DFT results

CuC2N3 [Cmcm], -1% uniaxial strain along [001] by rev-vdW-DF2 -> computed band gap Eg 2.16 eV
BiCa4Se2Cl [I4/mmm] by DD-RSH-CAM -> computed band gap Eg 2.16 eV
La2MgSiO6 [R-3] by GGA-PBEsol -> computed band gap Eg 4.02 eV
GaNa2I3 [C2/m], C2/m order by mTASK -> computed band gap Eg 4.75 eV